Simulation summary

Sc-doped wurtzite GaN (16.7% of cations replaced), dopants in full columns along [0001], relaxed lattice, Ga40Sc8N48 simulation cell, single ferroelectric domain; HSE06 hybrid DFT (remark: the same calculation in r2SCAN+rVV10 missed its lab check); piezoelectric constant d33 5.2 pm/V; piezoelectric constant d31 -2.2 pm/V; piezoelectric constant d15 -3.1 pm/V; piezoelectric constant d33,f of a clamped film (along c) 3.66 pm/V
wurtzite Al0.67Sc0.33N co-doped with Ca (2.08% of cation sites) and Ti (2.08% of cation sites), σ = 0, monodomain, single SQS configuration, Al30Sc16TiCaN48; r2SCAN+rVV10 (remark: this method missed its lab check); piezoelectric constant d33 25.9 pm/V; piezoelectric constant d31 -9.2 pm/V; piezoelectric constant d15 -2.4 pm/V; piezoelectric constant d33,f of a clamped film (along c) 13.38 pm/V
wurtzite GaN co-doped with Zn (4.17% of cation sites) and Ge (4.17% of cation sites), σ = 0, monodomain, single SQS configuration, Ga44Zn2Ge2N48; r2SCAN meta-GGA (remark: the same calculation in r2SCAN+rVV10 missed its lab check); piezoelectric constant d33 2.4 pm/V; piezoelectric constant d31 -1.3 pm/V; piezoelectric constant d15 -2.9 pm/V; piezoelectric constant d33,f of a clamped film (along c) 1.82 pm/V
Gd/Nb co-substituted Pca2₁ ZrO2 (Gd on 12.5% of cation sites, Nb on 12.5% of cation sites), mechanically free, single Zr24Gd4Nb4O64 SQS, monodomain, long axis as 1, polarization as 3, sign of P taken from the fluorite reference; DFT (PBEsol) (remark: not checked against measurements; uncertain, as one strain is very soft); piezoelectric constant d33 -4.0 pm/V; piezoelectric constant d31 -5.0 pm/V; piezoelectric constant d32 -3.1 pm/V; piezoelectric constant d15 -4.6 pm/V; piezoelectric constant d24 12.3 pm/V